{"formula": "non-crystalline SiO2 with 4.1 surface OH groups per square nanometer", "case": "reaction O-H* + Si(nPr)Cl3 → O-Si(nPr)Cl2* + HCl (Si(nPr)Cl3 = trichloro(propyl)silane), 1.45 nm² supercell, gas pressure 10 Pa", "xc": "transition-state theory on r2SCAN+rVV10", "remark": "this method missed its lab check on sticking probabilities; one patch of a glass that a learned potential made; the slab has a lower form", "log10 of the net rate per site in s⁻¹ at 150 °C, ignoring competing reactions": -8.7, "log10 of the net rate per site in s⁻¹ at 250 °C, ignoring competing reactions": -7.5, "log10 of the net rate per site in s⁻¹ at 350 °C, ignoring competing reactions": -6.6, "log10 of the net rate per site in s⁻¹ at 450 °C, ignoring competing reactions": -6.0}